Computed values

Task: estimate the PET-OMat-S+D3(BJ) (machine-learned potential) result for a 2D slab of hexagonal MoSTe (P6_3mc) (layer count 3).
Answer: cleavage energy 0.66 J/m2

Task: estimate the PBE result for P replacing S (P(S)) (next to 1 Mg and 3 Zn) in rhombohedral Zn2CdMgS4 (R3m) (x_P = 25%).
Answer: lattice constant a 3.926 Å, lattice constant c 40.44 Å, mean distance from the doped site to its 4 nearest neighbours 2.478 Å and change in volume per atom 0.770 %

Q: What does r2SCAN give for trigonal Nb6CN2 (P-3m1)?
A: The density of states within about 0.4 eV of the Fermi level is 0.401 states/eV per atom.

Q: What does PBE give for a (100) slab of orthorhombic Zn5S3SeTe (Imm2) (6.0 Å slab)?
A: The ionization energy is 5.14 eV.

Q: What does PET-OMAD-S (machine-learned potential) give for PdPt3As8 (R-3)?
A: The transverse speed of sound in a polycrystal is 2.681 km/s and the elastic Debye temperature is 339.6 K.

Task: estimate the r2SCAN result for monoclinic AlYSc2Si4O14 (C2).
Answer: density 3.605 g/cm³, mean distance to the nearest neighbour 1.703 Å, lattice constant a 10.12 Å, lattice constant b 8.415 Å, lattice constant c 6.541 Å and β of the conventional cell 116.3 °

Task: estimate the MACE-MPA-0 (machine-learned potential) result for a neutral Sn-on-C antisite (Sn(C)) (site 1 of 3) in hexagonal SnC (P6_3mc) (36-site supercell, μ_Sn at the Sn-rich limit).
Answer: formation energy 3.35 eV

Task: estimate the HSE06@PBE result for a (11-20) slab of rhombohedral MgCdSSe (R3m) (4.2 Å slab).
Answer: calculated smallest direct gap 3.538 eV

Task: estimate the r2SCAN result for a sheet of GaGeTe.
Answer: ionization energy 5.18 eV

Q: What does r2SCAN give for a (11-20)-oriented slab of YKF4 (≈8-Å-thick layer, indices in the ordered crystal's lattice basis)?
A: The calculated band gap is 7.24 eV.

Q: What does LDA+U give for Nb replacing W (Nb(W)) (site 1 of 2) in orthorhombic ordered W0.75Mo0.25O3 (Pmm2) (substituted fraction x = 1/6)?
A: The calculated widest gap near the Fermi level is 0.652 eV and the calculated gap between filled and empty levels is 0.000 eV.

Task: estimate the r2SCAN result for cubic Co4Ti3ZrSb4 (P-43m).
Answer: mean electron effective mass 1.93 m_e

Task: estimate the PBEsol result for a (100) slab of tetragonal GaMnGe (P4/nmm) (3.9 Å slab).
Answer: density of states within about 0.2 eV of the Fermi level 0.644 states/eV per atom, spin polarisation near the Fermi level -33.72 % and largest spin moment on one atom 3.275 μB

Q: What does LDA give for a (001) slab of bct In (9.1 Å slab) (remark: doubtful: the k-mesh, or the interpolation on it, may be too coarse)?
A: The density of states within about 0.2 eV of the Fermi level is 0.564 states/eV per atom.

Q: What does PET-OMAD-S (machine-learned potential) give for monoclinic ordered Ge0.5Si0.5O2 (P2_1)?
A: The volume is 14.7 Å³/atom.

Q: What does vdW-DF-C09 give for a (11-20) slab of hexagonal NiFe (P-6m2) (5.0 Å slab)?
A: The work function is 4.07 eV.

Q: What does r²SCAN+rVV10 give for a 2D slab of orthorhombic Sb2S2BrI (Pmn2_1) (layer count 2)?
A: The ionization energy is 5.88 eV.

Task: estimate the HSE06@PBE result for a neutral Zr-on-Hf antisite (Zr(Hf)) in trigonal SnZr2Hf2S10 (P-3m1) (45-atom simulation cell) (remark: doubtful).
Answer: calculated widest gap near the Fermi level 1.692 eV

Q: What does PBEsol give for the (110) surface of HfZrC2 (P4/mmm) (7.0 Å film)?
A: The density of states within about 0.2 eV of the Fermi level is 0.184 states/eV per atom.

Task: estimate the WC result for As replacing Te (As(Te)) in a sheet of MoTe2 (x_As = 7.14%) (remark: doubtful).
Answer: net spin moment of the cell 0.000 μB and largest spin moment on one atom 0.000 μB

Q: What does PBEsol give for the (010) surface of orthorhombic PtSi (Pnma) (3.6 Å film)?
A: The mean distance to the nearest neighbour is 2.418 Å, the distance between the film's outermost nuclei is 2.624 Å and the shortest distance between two atoms is 2.418 Å.

Task: estimate the TPSS result for Nb replacing Sn (Nb(Sn)) in monoclinic SnGeSiN4 (Cc) (substituted fraction x = 1/4) (remark: doubtful: it includes the strain energy of another functional's geometry).
Answer: substitution energy -1.07 eV

Task: estimate the MACE-MPA-0 (machine-learned potential) result for a (11-20) slab of rhombohedral Zr2CN (R-3m) (6.5 Å slab).
Answer: surface energy 2.76 J/m2

Task: estimate the LAK result for monoclinic ordered Sn0.3Ge0.4Si0.3 (Cm) (remark: doubtful: it includes the strain energy of another functional's geometry).
Answer: formation energy 0.12 eV/atom